Computed values

formula; symmetry; case; theory; remark; result; observed
h-MgO; -; -; TPSSh; -; calculated smallest direct gap 4.337 eV; MgO (Fm-3m): band gap = 7.7 eV (approximate)
triclinic Br3ClORbV; P1, No. 1; -; PBEsol; -; bulk modulus 8 GPa; -
orthorhombic AlGaMgO4; Imma, No. 74; -; HSE06; -; calculated band gap 5.83 eV; -
rhombohedral AcCsTe2; R-3m, No. 166; -; r²SCAN+D3(BJ)-ATM; -; "mean electronic relative permittivity 5.003; long-wavelength refractive index (mean over directions) 2.237; birefringence (extraordinary less ordinary index) -0.221"; -
hexagonal AlCd2; P-62m, No. 189; -; PET-OMAD-S (machine-learned potential); -; lowest optical phonon at the zone centre (negative if imaginary) 28.62 cm⁻¹; -
HgCd3Se3Te; P3m1; -; PET-OMat-S (machine-learned potential); -; lowest optical phonon at the zone centre (negative if imaginary) 22.02 cm⁻¹; -
monoclinic SSe3Te4W4; Pm, No. 6; -; rVV10; -; electron effective mass 0.73 electron masses; -
CdSiCl6; R-3; -; SG4; -; volume 22.0 Å³ per atom; -
tetragonal AsBaCs; P4/nmm, No. 129; -; PBEsol; -; "hole mass (harmonic mean over directions) 0.918 m_e; shear modulus (Hill average) 5.19 GPa; Young's modulus (Hill average) 13.92 GPa; elastic constant C11 25.93 GPa; elastic constant C12 3.72 GPa"; -
tetragonal As2GeSn; I-42d, No. 122; -; PET-MAD-S 1.6 (machine-learned potential); doubtful: it relaxed to a cell whose proportions differ from the given one's by over 8%; volume 25.6 Å³ per atom; -
tetragonal AgBaIn2Zn; I4mm, No. 107; -; optB88-vdW; -; volume 27.2 Å³ per atom; -
tetragonal Al2InIr3; P4/mmm, No. 123; -; r²SCAN+rVV10; -; formation energy -0.73 eV per atom; -
SiSn; P63mc; -1% biaxial strain in the (0001) plane; GFN1-xTB (tight binding); without LO-TO splitting; highest zone-center phonon 366 cm⁻¹; -
tetragonal Pt8Ta; I4/mmm, No. 139; -; r²SCAN+SOC; -; calculated band gap 0.00 eV; -
cubic HgS; Fm-3m, No. 225; on the lattice of PbS; HISS; -; "density of states within about 0.2 eV of the Fermi level 0.407 states/eV per atom; mean Fermi velocity 3.612 10⁵ m/s"; -
Hg4CdSe2Te3; Imm2; -0.5% biaxial strain in the (010) plane; r²SCAN; -; lowest optical phonon at the zone centre (negative if imaginary) 10.20 cm⁻¹; -
HfNb3Si2C6; P3m1; -; optB88-vdW; -; density of states within about 0.4 eV of the Fermi level 0.412 states/eV per atom; -
monoclinic Al4As2InSb3; Cm, No. 8; -1% uniaxial strain along [010]; CAM-B3LYP; -; calculated band gap 4.34 eV; -
In2GaN2As; P3m1; -; HSE06; -; calculated band gap 0.00 eV; -
rhombohedral Cl6InKLi2; R-3, No. 148; -; HSE06; -; calculated smallest direct gap 5.439 eV; -
rhombohedral SSiTe; R-3m, No. 166; +1.5% biaxial strain in the (0001) plane, other dimensions held; rVV10; -; lowest optical phonon at the zone centre (negative if imaginary) 22.43 cm⁻¹; -
orthorhombic Cd2MgTe3; Cmc21, No. 36; -1.5% uniaxial strain along [001]; PBEsol; -; volume 33.7 Å³ per atom; -
trigonal Mg5P4Sr; P-3m1, No. 164; -; SevenNet-0+D3(BJ) (machine-learned potential); -; "elastic constant C44 33.10 GPa; Poisson's ratio (Hill average) 0.297; longitudinal speed of sound in a polycrystal 6.207 km/s; transverse speed of sound in a polycrystal 3.338 km/s; elastic Debye temperature 404.9 K"; -
cubic GaIrRhZn; F-43m, No. 216; -; PET-MAD-S 1.6 (machine-learned potential); -; bulk modulus 197 GPa; -
tetragonal AgZr3; I4/mmm, No. 139; on the lattice of MgZr3; r²SCAN+rVV10; -; calculated band gap 0.00 eV; -
cubic IrRu7; Fm-3m, No. 225; on the lattice of IrPt7; HSE03; -; density of states within about 0.2 eV of the Fermi level 0.992 states/eV per atom; -
tetragonal Ag2GeSc; P4/mmm, No. 123; -; r²SCAN; doubtful; mean Fermi velocity 5.389 10⁵ m/s; -
WMoRh2; Cmmm; -; HSE06; doubtful: it includes the strain energy of another functional's geometry; formation energy -0.23 eV per atom; -
orthorhombic B4CuNi3Pr2; C222, No. 21; -; HISS; -; "density of states within about 0.2 eV of the Fermi level 0.380 states/eV per atom; spin polarisation near the Fermi level 23.05 %; largest spin moment on one atom 2.064 μB"; -
CaPd2Ge2; I4/mmm; -; HSE06; -; formation energy -0.80 eV per atom; -
rhombohedral CaSiZn2; R-3m, No. 166; -; r²SCAN+SOC; -; "density of states within about 0.2 eV of the Fermi level 0.408 states/eV per atom; mean Fermi velocity 6.607 10⁵ m/s"; -
MgZnTe2; Pmc21; +1.2% biaxial strain in the (100) plane; r²SCAN; -; "longest distance from Mg to its first shell of neighbours 2.823 Å; strain normal to the (100) plane -0.954 %"; -